[r2SCAN+rVV10] NaAcSb2Te (P4/nmm): volumetric mass density = 6.81 g/cm3, energy above the convex hull of competing phases = 29 meV/atom, cohesive energy = 3.67 eV/atom, D(E_F) = 0.33 per eV per atom
[r2SCAN+rVV10] Li2SiCl6 (P-31m): volumetric mass density = 2.48 g/cm3, energy above the convex hull of competing phases = 213 meV/atom, cohesive energy = 3.34 eV/atom
[vdW-DF3-opt2] CsTaNbTe4 (Pmm2): volumetric mass density = 6.58 g/cm3, energy above the convex hull of competing phases = 30 meV/atom, D(E_F) = 0.53 per eV per atom
[DFT (r2SCAN)] YbMgS2 (R-3m): volumetric mass density = 5.47 g/cm3, energy above the convex hull of competing phases = 56 meV/atom, cohesive energy = 4.42 eV/atom
[DFT (r2SCAN)] NiAs-type CuSn (P63/mmc): volumetric mass density = 8.14 g/cm3, energy above the convex hull of competing phases = 11 meV/atom, cohesive energy = 3.57 eV/atom, D(E_F) = 0.31 per eV per atom
[r2SCAN+rVV10] Ba2GeS4 (Pnma): volumetric mass density = 4.20 g/cm3, energy above the convex hull of competing phases = 15 meV/atom, cohesive energy = 4.70 eV/atom [experiment: density = 4.15 g/cm³ (orthorhombic)]
[r2SCAN+rVV10] Ba2ZnN2 (I4/mmm): volumetric mass density = 5.52 g/cm3, energy above the convex hull of competing phases = -70 meV/atom, cohesive energy = 3.81 eV/atom
[r2SCAN+rVV10] Li2TlSb (Fm-3m): volumetric mass density = 6.57 g/cm3, energy above the convex hull of competing phases = 33 meV/atom, cohesive energy = 2.56 eV/atom
[DFT (r2SCAN)] Ti5Al2C3 MAX phase: volumetric mass density = 4.16 g/cm3, energy above the convex hull of competing phases = 0 meV/atom, cohesive energy = 6.19 eV/atom, D(E_F) = 0.31 per eV per atom
[DFT (r2SCAN)] osmium disilicide (OsSi2) (C2/m): volumetric mass density = 9.65 g/cm3, energy above the convex hull of competing phases = 72 meV/atom, cohesive energy = 6.23 eV/atom [experiment: OsSi2 (orthorhombic, Cmce): density = 9.66 g/cm³ (X-ray density, X-ray diffraction)]
[DFT (r2SCAN)] RbZr3C2O2 (P63/mmc): volumetric mass density = 6.08 g/cm3, energy above the convex hull of competing phases = 21 meV/atom, cohesive energy = 6.74 eV/atom, D(E_F) = 0.11 per eV per atom
[r2SCAN+rVV10] ZnInN (P4/nmm): volumetric mass density = 6.22 g/cm3, energy above the convex hull of competing phases = 122 meV/atom, cohesive energy = 3.02 eV/atom, D(E_F) = 0.13 per eV per atom
[DFT-PBEsol] Li3BiBrCl5 (P1): volumetric mass density = 3.57 g/cm3
[DFT-PBEsol] Sc2MoB6 (P6/mmm): volumetric mass density = 5.06 g/cm3, D(E_F) = 0.12 per eV per atom
[DFT (r2SCAN)] Tl2I3Br (I4mm): volumetric mass density = 5.67 g/cm3, energy above the convex hull of competing phases = 13 meV/atom, cohesive energy = 2.12 eV/atom
[DFT-PBE] LaB2C4 (Cmmm): volumetric mass density = 4.28 g/cm3, energy above the convex hull of competing phases = 56 meV/atom, cohesive energy = 7.14 eV/atom, D(E_F) = 0.16 per eV per atom
[DFT (r2SCAN)] BiNb2S4 (R-3m): volumetric mass density = 5.90 g/cm3, energy above the convex hull of competing phases = 27 meV/atom, cohesive energy = 4.92 eV/atom, D(E_F) = 0.53 per eV per atom
[r2SCAN+rVV10] CsGe2F7 (P2): volumetric mass density = 3.76 g/cm3, energy above the convex hull of competing phases = 92 meV/atom, cohesive energy = 4.14 eV/atom
[r2SCAN+rVV10] PdTl (P6/mmm): volumetric mass density = 12.15 g/cm3, energy above the convex hull of competing phases = -3 meV/atom, cohesive energy = 3.64 eV/atom, D(E_F) = 0.46 per eV per atom
[DFT (r2SCAN)] LaNiP (P63/mmc): volumetric mass density = 6.61 g/cm3, energy above the convex hull of competing phases = -56 meV/atom, cohesive energy = 5.27 eV/atom, D(E_F) = 0.37 per eV per atom
[DFT (r2SCAN)] HfTc2Si (Fm-3m): volumetric mass density = 11.24 g/cm3, energy above the convex hull of competing phases = 277 meV/atom, D(E_F) = 1.00 per eV per atom
[optB86b-vdW] LiPbSeBr (P4/nmm): volumetric mass density = 5.91 g/cm3, energy above the convex hull of competing phases = 68 meV/atom
[DFT (r2SCAN)] cubic ReO3 (Pm-3m): volumetric mass density = 7.40 g/cm3, energy above the convex hull of competing phases = -124 meV/atom, cohesive energy = 5.78 eV/atom, D(E_F) = 0.21 per eV per atom [experiment: density = 7.43 g/cm³]
[r2SCAN+D4] Cd4Te6O13Cl6 (P-1): volumetric mass density = 5.33 g/cm3, energy above the convex hull of competing phases = -4 meV/atom